We ran optB88-vdW//r²SCAN+rVV10 on the reaction RuCpEt(CO)2 → RuC9H10O2* (in which its C bonds to the surface's N; RuCpEt(CO)2 = dicarbonyl(cyclopentadienyl)(ethyl)ruthenium) on clean TiN(100) surface (1.16 nm² cell) (remark: not checked against measurements) and found that its ΔE_rxn (separated reactants → adsorbed products) is -1.20 eV.

We ran optB88-vdW//r²SCAN+rVV10 on the reaction Ru(dmbd)(CO)3 → Ru(dmbd)(CO)2* + CO (Ru(dmbd)(CO)3 = tricarbonyl(2,3-dimethylbutadiene)ruthenium) on monoclinic HfO2(-111) chlorinated to 2.3 Cl/nm² at terminal sites and 6.9 Cl/nm² at bridging sites (1.31 nm² cell) (remark: not checked against measurements; includes the strain of a crowded layer) and found that its ΔE_rxn (separated reactants → adsorbed products) is 0.58 eV, its energy of the separated products relative to the separated reactants is 0.82 eV and its gaseous product desorption energy is 0.24 eV.

When the reaction Ru(tmm)(CO)3 → Ru(tmm)(CO)2* + CO* (Ru(tmm)(CO)3 = tricarbonyl(trimethylenemethane)ruthenium) at a full inhibitor layer of phenylphosphonic acid (bound by PhPO3H2 → PC6H6O3* + ½ H2; 1.9 per nm²), less one molecule per cell, on Ru (0001), bare (1.57 nm² cell) is calculated with r²SCAN+rVV10 (remark: not checked against measurements), the ΔE_rxn (separated reactants → adsorbed products) is -4.05 eV.

We ran ωB97M-V//r²SCAN+rVV10 on the reaction O-H* + Co(iPr-amd)2 → O-Co(iPr-amd)* + HiPr-amd (Co(iPr-amd)2 = bis(N,N'-diisopropylacetamidinato)cobalt) on a-SiO2 slab with 4.1 surface OH per nm² (1.45 nm² cell) (remark: not checked against measurements; one patch of a glass that a learned potential made; the slab has a lower form) and found that its annealed-surface reaction energy, separated reactants to separated products is -0.59 eV.